DFT results

- monoclinic ZrO2 (P21/c), vacancy of O, charge +1, spin 1/2, on the O site with 3 Zr at a mean 2.09 Å, about C1 symmetry, nucleus: Zr with 6 O at 2.04 to 2.26 Å, with the most spin: HSE06 (remark: not checked against measurements) C_Q(⁹¹Zr) -53.9 MHz, electric field gradient asymmetry parameter 0.51
- HfZrO4 (Pc), C on O's site, polar orthorhombic phase, Hf and Zr in alternate (001) planes, charge +3, spin 1/2, on the O site with 2 Hf and 2 Zr at a mean 2.19 Å, about C1 symmetry, nucleus: Zr with 6 O at 2.06 to 2.19 Å and 1 C at 2.32 Å, 2.32 Å from the atom with the most spin: r2SCAN on HSE06 geometries C_Q(⁹¹Zr) 18.5 MHz, Voronoi atomic spin population ρ 0.076 electrons